DFT results

When C10H12Nd2O14 (#2) is calculated with hybrid DFT (HSE06), the electronic permittivity is 2.62, the refractive index is 1.62, the birefringence is 0.074, the reflectance below the gap is 0.056 and the electronic polarisability is 30.9 Å³ per formula unit.
We ran hybrid DFT (HSE06) on AlGaSe2 (#140) and found that its electronic permittivity is 8.76, its refractive index is 2.96, its birefringence is 0.093, its reflectance below the gap is 0.245 and its electronic polarisability is 16.4 Å³ per formula unit.
When AuLaSrSe3 (#63) is calculated with hybrid DFT (HSE06), the electronic permittivity is 6.93, the refractive index is 2.63, the birefringence is 0.129, the reflectance below the gap is 0.202 and the electronic polarisability is 25.5 Å³ per formula unit.
We ran r2SCAN+U and HSE06 on Mn3Zn2O8 (#186) and found that its electronic permittivity is 5.74, its ionic permittivity is 8.06, its refractive index is 2.40, its birefringence is 0.503, its reflectance below the gap is 0.169 and its electronic polarisability is 19.4 Å³ per formula unit.
When Ba2SeS6 (#2) is calculated with hybrid DFT (HSE06), the electronic permittivity is 5.06, the refractive index is 2.25, the birefringence is 0.386, the reflectance below the gap is 0.148 and the electronic polarisability is 34.0 Å³ per formula unit.
When K2OHBr (#11) is calculated with hybrid DFT (HSE06), the electronic permittivity is 2.35, the refractive index is 1.53, the birefringence is 0.013, the reflectance below the gap is 0.044 and the electronic polarisability is 8.50 Å³ per formula unit.
When Sb2Se3 (antimony selenide) (#14) is calculated with hybrid DFT (HSE06), the electronic permittivity is 10.2, the refractive index is 3.20, the birefringence is 0.680, the reflectance below the gap is 0.274 and the electronic polarisability is 25.8 Å³ per formula unit. As measured, Sb2Se3 (Pnma) has an electronic permittivity of 13.7 (along a, 300 K, infrared reflectance) and a refractive index of 5.132 (at 633 nm, crystalline state, ellipsometry).
We ran hybrid DFT (HSE06) on Hg2GeSe4 (#82) and found that its electronic permittivity is 8.50, its refractive index is 2.92, its birefringence is 0.090, its reflectance below the gap is 0.239 and its electronic polarisability is 31.5 Å³ per formula unit.
We ran hybrid DFT (HSE06) on MgSb2S4 (#12) and found that its electronic permittivity is 6.31, its refractive index is 2.51, its birefringence is 0.641, its reflectance below the gap is 0.185 and its electronic polarisability is 27.6 Å³ per formula unit.
When Bi2MgBa2 (#36) is calculated with r2SCAN and r2SCAN+rVV10, the electronic permittivity is 10.1, the ionic permittivity is 6.07, the refractive index is 3.17, the birefringence is 0.097, the reflectance below the gap is 0.271 and the electronic polarisability is 35.7 Å³ per formula unit.
When NiPtF6 (P-31c) is calculated with hybrid DFT (HSE06), the electronic permittivity is 2.93, the refractive index is 1.71, the birefringence is 0.034, the reflectance below the gap is 0.069 and the electronic polarisability is 8.76 Å³ per formula unit.
We ran hybrid DFT (HSE06) on CrNaF6 (#62) and found that its electronic permittivity is 2.33, its refractive index is 1.53, its birefringence is 0.025, its reflectance below the gap is 0.044 and its electronic polarisability is 7.67 Å³ per formula unit.